Computed values

Within ωB97M-V/SMD//B3LYP-D4, the intermediate in the aqueous cleavage of the Zr-N bond of Zr(OH)3-NH2 (a cluster model of the oxidised surface of a nitride of Zr) by HF with H3O⁺ (3 further explicit waters, etchant at 1 mol/L, its parts already together, a path on which the metal first binds the new group; at this point: with the bond whole and a new group other than water on the metal) is found to have a Zr-N Wiberg bond order (bond to the leaving group) of 0.33, an intrinsic atomic orbital charge on the central Zr of 1.79 e, an intrinsic atomic orbital charge on the leaving N of -0.81 e and a Zr-F Wiberg bond order (new bond) of 0.70.
AlMeCl2 adsorbed on hydroxylated anatase TiO2(001), with 4.7 terminal OH per nm² (molecular adsorption, coverage 0.78 nm⁻²) was studied in rev-vdW-DF2//r2SCAN+rVV10 (remark: not checked against measurements; the real surface's reconstruction is left out; counts from the monomer, though the vapour can be largely dimers), where its adsorption energy (negative if bound) equals -1.69 eV.